Computed values

An O atom (neighbours Zn at 1.86 Å (which has 3 O), In at 2.07 Å (4 O), In at 2.11 Å (5 O); 2.5 Å from the defect) at an O vacancy holding one H (charge +1; as H on metal; the missing O was bonded to 3 In and 1 Ga; nearest metals Ga at 1.7 Å, In at 2.4 Å, In at 2.4 Å, In at 2.8 Å and Zn at 3.5 Å) in amorphous In-Ga-Zn-O (In:Ga:Zn = 5:1:6) was studied in r2SCAN (remark: not checked against measurements; a learned potential made the glass; without the cell's charged background, about 0.2 eV higher per unit of positive charge; with the core hole its sign may differ), where its O 1s BE shift (initial state only) vs. mean O BE of the defect-free film equals 0.10 eV and its initial-state O 1s core-level binding energy shift relative to the same atom in the defect-free structure equals 0.51 eV.

An O atom (bonded to 3 In and 1 Ga; 3.71 Å from the defect) at interstitial H (charge +1; as a hydroxyl; nearest metals Ga at 2.3 Å, Zn at 2.5 Å, In at 2.6 Å, Ga at 3.0 Å and In at 3.2 Å) in amorphous In-Ga-Zn-O (In:Ga:Zn = 2:3:1) was studied in r2SCAN (remark: not checked against measurements; a learned potential made the glass; without the cell's charged background, about 0.2 eV higher per unit of positive charge; with the core hole its sign may differ), where its O 1s BE shift (initial state only) vs. mean O BE of the defect-free film equals 0.33 eV and its initial-state O 1s core-level binding energy shift relative to the same atom in the defect-free structure equals 0.04 eV.

Within r2SCAN, an O atom (bonded to 1 Ga and 3 Zn; 3.74 Å from the defect) at interstitial H (charge -1; as H on metal; nearest metals Zn at 1.6 Å, Zn at 1.8 Å, Ga at 3.1 Å, Ga at 3.1 Å and Zn at 3.3 Å) in a-GaZnO (Ga:Zn = 1:1) (remark: not checked against measurements; a learned potential made the glass; usually not the lowest form at this charge; without the cell's charged background, about 0.2 eV higher per unit of positive charge; with the core hole its sign may differ) is found to have an O 1s BE shift (initial state only) vs. mean O BE of the defect-free film of -0.27 eV and an initial-state O 1s core-level binding energy shift relative to the same atom in the defect-free structure of -0.18 eV.

Within r2SCAN, an O atom (bonded to 3 In; to 4 In without the defect; 3.08 Å from the defect) at interstitial H (charge -1; as H on metal; nearest metals In at 1.8 Å, In at 2.3 Å, In at 2.4 Å, In at 3.6 Å and In at 3.7 Å) in amorphous In-Zn oxide (In:Zn = 5:1) (remark: not checked against measurements; a learned potential made the glass; usually not the lowest form at this charge; includes a lasting rearrangement of the glass; without the cell's charged background, about 0.2 eV higher per unit of positive charge; with the core hole its sign may differ) is found to have an O 1s BE shift (initial state only) vs. mean O BE of the defect-free film of -0.11 eV and an initial-state O 1s core-level binding energy shift relative to the same atom in the defect-free structure of -0.04 eV.

An O atom (bonded to 3 Ga; 3.10 Å from the defect) at an O vacancy with one H 3.0 Å away (charge -1; as H on metal; the missing O was bonded to 3 Ga; the metals nearest to the vacant site are Ga at 1.0 Å, Ga at 1.8 Å, Ga at 2.5 Å, Ga at 3.0 Å and Ga at 3.2 Å) in amorphous Ga2O3 was studied in r2SCAN (remark: not checked against measurements; a learned potential made the glass; metals trap two of the electrons; includes a lasting rearrangement of the glass; without the cell's charged background, about 0.2 eV higher per unit of positive charge; with the core hole its sign may differ), where its O 1s BE shift (initial state only) vs. mean O BE of the defect-free film equals 0.23 eV and its initial-state O 1s core-level binding energy shift relative to the same atom in the defect-free structure equals -0.27 eV.

Within r2SCAN, an O atom (bonded to 2 In and 1 Zn; 3.77 Å from the defect) at two interstitial H from a split H2 (charge 0; as one H on metal and a hydroxyl; the metals nearest to either H are Zn at 1.7 Å, Zn at 1.8 Å, Zn at 2.2 Å, In at 2.6 Å and In at 2.8 Å) in amorphous In-Ga-Zn-O (In:Ga:Zn = 2:1:3) (remark: not checked against measurements; a learned potential made the glass; with the core hole its sign may differ) is found to have an O 1s BE shift (initial state only) vs. mean O BE of the defect-free film of -0.76 eV and an initial-state O 1s core-level binding energy shift relative to the same atom in the defect-free structure of 0.11 eV.

Within r2SCAN, an O atom (bonded to 4 In; 3.31 Å from the defect) at an O vacancy with one H 3.8 Å away (charge -1; as H on metal; the missing O was bonded to 1 Ga and 2 Zn; the metals nearest to the vacant site are In at 1.6 Å, In at 1.8 Å, Zn at 1.9 Å, Zn at 3.5 Å and In at 3.6 Å) in amorphous In-Ga-Zn-O (In:Ga:Zn = 5:1:3) (remark: not checked against measurements; a learned potential made the glass; it may ionize in a larger cell; metals trap two of the electrons, and in HSE06 such forms are almost never as stable as charge +1; without the cell's charged background, about 0.2 eV higher per unit of positive charge; with the core hole its sign may differ) is found to have an O 1s BE shift (initial state only) vs. mean O BE of the defect-free film of -0.17 eV and an initial-state O 1s core-level binding energy shift relative to the same atom in the defect-free structure of -0.07 eV.

Within r2SCAN, an O atom (bonded to 1 In, 1 Ga and 2 Zn; 3.05 Å from the defect) at an O vacancy holding one H (charge -1; as H on metal; the missing O was bonded to 1 In, 1 Ga and 2 Zn; nearest metals In at 2.0 Å, Zn at 2.0 Å, Zn at 2.1 Å, Ga at 2.2 Å and Zn at 3.4 Å) in amorphous In-Ga-Zn-O (In:Ga:Zn = 1:1:2) (remark: not checked against measurements; a learned potential made the glass; metals trap two of the electrons, and in HSE06 such forms are almost never as stable as charge +1; without the cell's charged background, about 0.2 eV higher per unit of positive charge; with the core hole its sign may differ) is found to have an O 1s BE shift (initial state only) vs. mean O BE of the defect-free film of 0.61 eV and an initial-state O 1s core-level binding energy shift relative to the same atom in the defect-free structure of -0.12 eV.

An O atom (bonded to 3 In and 1 Ga; 3.19 Å from the defect) at an O vacancy (charge 0; the missing O was bonded to 4 In; nearest metals In at 1.8 Å, In at 2.0 Å, In at 2.4 Å, In at 2.6 Å and In at 3.3 Å) in a-InGaO (In:Ga = 3:1) was studied in r2SCAN (remark: not checked against measurements; a learned potential made the glass; it may ionize in a larger cell; with the core hole its sign may differ), where its O 1s BE shift (initial state only) vs. mean O BE of the defect-free film equals 0.07 eV and its initial-state O 1s core-level binding energy shift relative to the same atom in the defect-free structure equals 0.04 eV.

Within r2SCAN, an O atom (bonded to 1 In, 2 Ga and 1 Zn; 3.42 Å from the defect) at an O vacancy holding two H (charge +2; as one H on metal and a hydroxyl; the missing O was bonded to 3 In and 1 Zn; nearest metals In at 2.2 Å, In at 2.4 Å, Zn at 2.5 Å, In at 3.1 Å and In at 3.2 Å) in amorphous In-Ga-Zn-O (In:Ga:Zn = 1:3:6) (remark: not checked against measurements; a learned potential made the glass; without the cell's charged background, about 0.2 eV higher per unit of positive charge; with the core hole its sign may differ) is found to have an O 1s BE shift (initial state only) vs. mean O BE of the defect-free film of 0.61 eV and an initial-state O 1s core-level binding energy shift relative to the same atom in the defect-free structure of -0.03 eV.

Within r2SCAN, an O atom (bonded to 1 In, 2 Ga and 1 Zn; to 1 In, 1 Ga and 1 Zn without the defect; 3.60 Å from the defect) at an O vacancy holding two H (charge +2; as one H on metal and a hydroxyl; the missing O was bonded to 2 Ga and 2 Zn; nearest metals Zn at 1.5 Å, Ga at 1.9 Å, Zn at 2.2 Å, Ga at 2.3 Å and Ga at 3.3 Å) in amorphous In-Ga-Zn oxide (In:Ga:Zn = 1:3:2) (remark: not checked against measurements; a learned potential made the glass; without the cell's charged background, about 0.2 eV higher per unit of positive charge; with the core hole its sign may differ) is found to have an O 1s BE shift (initial state only) vs. mean O BE of the defect-free film of 0.24 eV and an initial-state O 1s core-level binding energy shift relative to the same atom in the defect-free structure of 0.36 eV.

Within r2SCAN, an O atom (bonded to 2 Ga and 1 Zn; to 3 Ga and 1 Zn without the defect; 2.82 Å from the defect) at an O vacancy (charge 0; the missing O was bonded to 1 In and 2 Ga; nearest metals Ga at 1.5 Å, Ga at 1.6 Å, In at 2.3 Å, Zn at 2.9 Å and Zn at 2.9 Å) in amorphous In-Ga-Zn-O (In:Ga:Zn = 1:2:1) (remark: not checked against measurements; a learned potential made the glass; with the core hole its sign may differ) is found to have an O 1s BE shift (initial state only) vs. mean O BE of the defect-free film of 0.00 eV and an initial-state O 1s core-level binding energy shift relative to the same atom in the defect-free structure of -0.25 eV.

An O atom (bonded to 1 In and 3 Zn; 3.76 Å from the defect) at an O vacancy holding one H (charge +1; as H on metal; the missing O was bonded to 3 In and 1 Zn; nearest metals In at 2.0 Å, Zn at 2.2 Å, In at 2.2 Å, In at 2.7 Å and Zn at 3.3 Å) in a-InZnO (In:Zn = 2:1) was studied in r2SCAN (remark: not checked against measurements; a learned potential made the glass; without the cell's charged background, about 0.2 eV higher per unit of positive charge; with the core hole its sign may differ), where its O 1s BE shift (initial state only) vs. mean O BE of the defect-free film equals 0.29 eV and its initial-state O 1s core-level binding energy shift relative to the same atom in the defect-free structure equals -0.18 eV.

An O atom (neighbours In at 2.11 Å (which has 5 O), In at 2.13 Å (6 O), In at 2.24 Å (5 O), In at 2.45 Å (7 O); 2.63 Å from the defect) at interstitial H (charge -1; as H on metal; nearest metals Zn at 1.6 Å, In at 2.0 Å, In at 2.7 Å, Ga at 3.1 Å and In at 3.4 Å) in amorphous In-Ga-Zn-O (In:Ga:Zn = 3:1:1) was studied in r2SCAN (remark: not checked against measurements; a learned potential made the glass; usually not the lowest form at this charge; without the cell's charged background, about 0.2 eV higher per unit of positive charge; with the core hole its sign may differ), where its O 1s BE shift (initial state only) vs. mean O BE of the defect-free film equals -0.20 eV and its initial-state O 1s core-level binding energy shift relative to the same atom in the defect-free structure equals -0.61 eV.

Within r2SCAN, an O atom (bonded to 2 In and 1 Ga; 3.24 Å from the defect) at an O vacancy with one H 2.0 Å away (charge -1; as H on metal; the missing O was bonded to 1 In and 2 Ga; the metals nearest to the vacant site are Ga at 1.5 Å, In at 1.6 Å, Ga at 2.3 Å, Ga at 3.3 Å and Zn at 3.6 Å) in amorphous In-Ga-Zn oxide (In:Ga:Zn = 1:4:1) (remark: not checked against measurements; a learned potential made the glass; metals trap two of the electrons, and in HSE06 such forms are almost never as stable as charge +1; without the cell's charged background, about 0.2 eV higher per unit of positive charge; with the core hole its sign may differ) is found to have an O 1s BE shift (initial state only) vs. mean O BE of the defect-free film of -0.04 eV and an initial-state O 1s core-level binding energy shift relative to the same atom in the defect-free structure of -0.16 eV.

An O atom (neighbours In at 2.12 Å (which has 6 O), In at 2.15 Å (6 O), In at 2.21 Å (6 O)) in amorphous In2O3 (defect-free, quenched sample 5) was studied in r2SCAN (remark: not checked against measurements; a learned potential made the glass), where its O 1s BE shift (initial state only) vs. mean O BE of the defect-free film equals 0.03 eV.

Within r2SCAN, an O atom (bonded to 4 In; to 3 In without the defect; 2.77 Å from the defect) at an O vacancy holding one H (charge -1; as H on metal; the missing O was bonded to 4 In; nearest metals In at 1.9 Å, In at 1.9 Å, In at 2.2 Å, In at 2.7 Å and In at 3.9 Å) in amorphous In-Ga-Zn oxide (In:Ga:Zn = 4:1:1) (remark: not checked against measurements; a learned potential made the glass; it may ionize in a larger cell; metals trap two of the electrons, and in HSE06 such forms are almost never as stable as charge +1; without the cell's charged background, about 0.2 eV higher per unit of positive charge; with the core hole its sign may differ) is found to have an O 1s BE shift (initial state only) vs. mean O BE of the defect-free film of -0.09 eV and an initial-state O 1s core-level binding energy shift relative to the same atom in the defect-free structure of -0.18 eV.

An O atom (bonded to 2 In and 1 Zn; to 2 In and 2 Zn without the defect; 3.18 Å from the defect) at an O vacancy (charge +2; the missing O was bonded to 1 In, 1 Ga and 2 Zn; nearest metals Zn at 2.6 Å, In at 2.6 Å, Ga at 2.7 Å, Zn at 2.8 Å and Ga at 3.2 Å) in amorphous In-Ga-Zn-O (In:Ga:Zn = 1:1:4) was studied in r2SCAN (remark: not checked against measurements; a learned potential made the glass; without the cell's charged background, about 0.2 eV higher per unit of positive charge; with the core hole its sign may differ), where its O 1s BE shift (initial state only) vs. mean O BE of the defect-free film equals -0.02 eV and its initial-state O 1s core-level binding energy shift relative to the same atom in the defect-free structure equals -0.54 eV.

An O atom (bonded to 2 In and 1 Zn; 3.15 Å from the defect) at an O vacancy holding two H (charge 0; as two H on metals; the missing O was bonded to 1 In and 2 Ga; nearest metals Ga at 2.1 Å, In at 2.1 Å, Ga at 2.4 Å, Ga at 3.2 Å and In at 3.7 Å) in amorphous In-Ga-Zn oxide (In:Ga:Zn = 3:2:1) was studied in r2SCAN (remark: not checked against measurements; a learned potential made the glass; with the core hole its sign may differ), where its O 1s BE shift (initial state only) vs. mean O BE of the defect-free film equals -0.41 eV and its initial-state O 1s core-level binding energy shift relative to the same atom in the defect-free structure equals 0.11 eV.

Within r2SCAN, an O atom (bonded to 4 Zn; 3.94 Å from the defect) at an O vacancy holding two H (charge 0; as two H on metals; the missing O was bonded to 2 In and 2 Zn; nearest metals Zn at 1.9 Å, In at 2.2 Å, In at 2.5 Å, Zn at 2.7 Å and Zn at 3.6 Å) in amorphous In-Zn oxide (In:Zn = 1:5) (remark: not checked against measurements; a learned potential made the glass; with the core hole its sign may differ) is found to have an O 1s BE shift (initial state only) vs. mean O BE of the defect-free film of -0.08 eV and an initial-state O 1s core-level binding energy shift relative to the same atom in the defect-free structure of 0.28 eV.

Within r2SCAN, an O atom (bonded to 3 Ga; 3.48 Å from the defect) at an O vacancy with one H 2.5 Å away (charge -1; as H on metal; the missing O was bonded to 3 In; the metals nearest to the vacant site are In at 1.6 Å, In at 1.9 Å, In at 2.2 Å, Ga at 3.2 Å and In at 3.5 Å) in amorphous In-Ga oxide (In:Ga = 1:1) (remark: not checked against measurements; a learned potential made the glass; metals trap two of the electrons, and in HSE06 such forms are almost never as stable as charge +1; without the cell's charged background, about 0.2 eV higher per unit of positive charge; with the core hole its sign may differ) is found to have an O 1s BE shift (initial state only) vs. mean O BE of the defect-free film of 0.68 eV and an initial-state O 1s core-level binding energy shift relative to the same atom in the defect-free structure of 0.12 eV.

Within r2SCAN, an O atom (bonded to 3 In and 1 Zn; 2.44 Å from the defect) at an O vacancy (charge 0; the missing O was bonded to 1 In and 3 Zn; nearest metals Zn at 1.5 Å, Zn at 1.7 Å, Zn at 1.8 Å, In at 2.8 Å and In at 2.9 Å) in amorphous In-Zn oxide (In:Zn = 1:2) (remark: not checked against measurements; a learned potential made the glass; with the core hole its sign may differ) is found to have an O 1s BE shift (initial state only) vs. mean O BE of the defect-free film of -0.20 eV and an initial-state O 1s core-level binding energy shift relative to the same atom in the defect-free structure of 0.21 eV.

Within r2SCAN, an O atom (bonded to 4 Ga; 3.53 Å from the defect) at interstitial H (charge +1; as a hydroxyl; nearest metals Ga at 2.3 Å, Ga at 2.6 Å, Ga at 2.8 Å, Ga at 2.8 Å and Ga at 2.8 Å) in a-InGaO (In:Ga = 1:5) (remark: not checked against measurements; a learned potential made the glass; without the cell's charged background, about 0.2 eV higher per unit of positive charge; with the core hole its sign may differ) is found to have an O 1s BE shift (initial state only) vs. mean O BE of the defect-free film of 0.09 eV and an initial-state O 1s core-level binding energy shift relative to the same atom in the defect-free structure of 0.01 eV.

An O atom (bonded to 4 Zn; 2.90 Å from the defect) at an O vacancy (charge 0; the missing O was bonded to 1 In and 3 Zn; nearest metals Zn at 1.6 Å, Zn at 1.8 Å, Zn at 1.8 Å, In at 2.6 Å and Zn at 3.1 Å) in a-InZnO (In:Zn = 1:3) was studied in r2SCAN (remark: not checked against measurements; a learned potential made the glass; with the core hole its sign may differ), where its O 1s BE shift (initial state only) vs. mean O BE of the defect-free film equals -0.02 eV and its initial-state O 1s core-level binding energy shift relative to the same atom in the defect-free structure equals -0.03 eV.

Within r2SCAN, an O atom (bonded to 2 Ga and 1 Zn; 3.87 Å from the defect) at an O vacancy holding one H (charge +1; as H on metal; the missing O was bonded to 2 Ga and 1 Zn; nearest metals Ga at 1.7 Å, Zn at 2.0 Å, Ga at 2.5 Å, Zn at 2.9 Å and Ga at 3.1 Å) in a-GaZnO (Ga:Zn = 2:1) (remark: not checked against measurements; a learned potential made the glass; includes a lasting rearrangement of the glass; without the cell's charged background, about 0.2 eV higher per unit of positive charge; with the core hole its sign may differ) is found to have an O 1s BE shift (initial state only) vs. mean O BE of the defect-free film of -0.67 eV and an initial-state O 1s core-level binding energy shift relative to the same atom in the defect-free structure of -0.30 eV.

An O atom (neighbours Zn at 1.95 Å (which has 4 O), Ga at 2.02 Å (4 O), In at 2.18 Å (5 O), Zn at 2.23 Å (4 O); 2.81 Å from the defect) at an O vacancy holding one H (charge +1; as H on metal; the missing O was bonded to 1 Ga and 3 Zn; nearest metals Zn at 2.0 Å, Zn at 2.2 Å, Ga at 2.3 Å, Zn at 2.7 Å and Zn at 3.3 Å) in amorphous In-Ga-Zn-O (In:Ga:Zn = 2:1:2) was studied in r2SCAN (remark: not checked against measurements; a learned potential made the glass; without the cell's charged background, about 0.2 eV higher per unit of positive charge; with the core hole its sign may differ), where its O 1s BE shift (initial state only) vs. mean O BE of the defect-free film equals 0.89 eV and its initial-state O 1s core-level binding energy shift relative to the same atom in the defect-free structure equals 0.57 eV.

Within r2SCAN, an O atom (bonded to 1 Ga and 2 Zn; 2.00 Å from the defect) at interstitial H (charge -1; as a hydroxyl; nearest metals Ga at 2.3 Å, Ga at 2.5 Å, Ga at 2.5 Å, Zn at 3.0 Å and Zn at 3.5 Å) in a-GaZnO (Ga:Zn = 1:2) (remark: not checked against measurements; a learned potential made the glass; metals trap two of the electrons, and in HSE06 such forms are almost never as stable as charge +1; without the cell's charged background, about 0.2 eV higher per unit of positive charge; with the core hole its sign may differ) is found to have an O 1s BE shift (initial state only) vs. mean O BE of the defect-free film of -0.15 eV and an initial-state O 1s core-level binding energy shift relative to the same atom in the defect-free structure of 0.26 eV.

Within r2SCAN, an O atom (bonded to 2 In and 1 Ga; 3.19 Å from the defect) at interstitial H (charge +1; as a hydroxyl; nearest metals In at 2.8 Å, Zn at 2.8 Å, In at 2.9 Å, Ga at 3.4 Å and In at 3.7 Å) in amorphous In-Ga-Zn-O (In:Ga:Zn = 10:1:1) (remark: not checked against measurements; a learned potential made the glass; includes a lasting rearrangement of the glass; without the cell's charged background, about 0.2 eV higher per unit of positive charge; with the core hole its sign may differ) is found to have an O 1s BE shift (initial state only) vs. mean O BE of the defect-free film of 0.26 eV and an initial-state O 1s core-level binding energy shift relative to the same atom in the defect-free structure of 0.59 eV.

An O atom (bonded to 2 In and 1 Ga; 2.83 Å from the defect) at an O vacancy (charge 0; the missing O was bonded to 3 Ga; nearest metals Ga at 1.5 Å, Ga at 1.6 Å, Ga at 2.6 Å, In at 3.1 Å and Ga at 3.4 Å) in amorphous In-Ga oxide (In:Ga = 1:2) was studied in r2SCAN (remark: not checked against measurements; a learned potential made the glass; with the core hole its sign may differ), where its O 1s BE shift (initial state only) vs. mean O BE of the defect-free film equals -0.58 eV and its initial-state O 1s core-level binding energy shift relative to the same atom in the defect-free structure equals 0.00 eV.